free-standing ZrO₂ slab (parent phase: tetragonal P42/nmc, orientation: (100), cation layers: 8), indices for (a, b, c) = (3.6, 3.6, 5.2) Å, substitutional NH on O sites, 3 per 37 Å² on each side | HSE06 on r2SCAN+rVV10 geometries (remark: not checked against measurements; it may have no barrier to the lower form; only metastable) | γ_surf (mean of both faces, relative to the crystal and free NH3 and H2O at 0 K) 2.60 J/m2 | energy with respect to the bulk monoclinic (P21/c) phase and isolated NH₃ and H₂O molecules at 0 K 854.9 meV per cation